Computed values

With DFT (LDA), we obtain for PdLi2Br6 [P-31m] a min. optical phonon freq. at Γ (imag. as negative) of 44.32 cm⁻¹.

Calculations on the (110) surface plane of ordered Cd0.5Zn0.5S [Pmc2_1] (6.8 Å slab) with N12 yield an EA of 3.70 eV.